{"formula": "MnFe2Ge3", "sg": "Cmmm", "xc": "DFT-r2SCAN", "atomic volume [A^3/atom]": 15}
{"formula": "NdScCl3", "sg": "C2/m, monoclinic", "xc": "r2SCAN+rVV10", "atomic volume [A^3/atom]": 26}
{"formula": "AgBiOSe", "sg": "P4/nmm, tetragonal", "xc": "DFT-r2SCAN", "atomic volume [A^3/atom]": 19}
{"formula": "Ba3NiIr2O9", "sg": "P63/mmc", "xc": "DFT-r2SCAN", "atomic volume [A^3/atom]": 14}